Calculated properties

IrAl (Pm-3m), Ag migration by the vacancy mechanism, on Al's site, paired with a vacancy of Al | RPBE on r2SCAN geometries (remark: not checked against measurements; may not be converged with the cell's size) | vacancy–solute binding energy, positive for attraction -0.23 eV